First-principles data

According to r²SCAN, tungsten triboride(11-20) (P-3m1) has a surface energy of 3.51 J/m2.